Simulation summary

| Crystal | Case | Theory | Remark | Result |
|---|---|---|---|---|
| zinc blende silicon carbide | tin atom occupying a carbon lattice site (SnC), defect conc. 1E20/cm3, q = +3, 3 unpaired e⁻, excl. free-carrier scattering | PBEsol (partly with r2SCAN force constants) + T-matrix and Boltzmann transport | the same calculation in r2SCAN missed its lab check on dopants that give free carriers; the defect's scattering is probably a little low; leaves out scattering by the defect's spin or reorientation; may not be converged in the phonon mesh; from a small supercell, whose images affect the defect strongly | relative reduction in κph (300 K) 67 %; increase in inverse thermal conductivity at 300 K 4.1 m K/kW |
| amorphous TiSi2O6 | reaction Si-O + NH3 → Si-NH2 + H-O of one molecule with one Si-O bond, at one 1.64 Å bond picked for a low transition state, with the attacked Si bonded to 4 O, and the leaving O to 1 Si and 1 Ti at an angle of 140° to the bond | rev-vdW-DF2 on r2SCAN+rVV10 geometries | not checked against measurements; a learned potential made the glass; other bonds change too; the search is unsure in glasses with a metal | encounter complex energy relative to the infinitely separated molecule and glass -1.09 eV |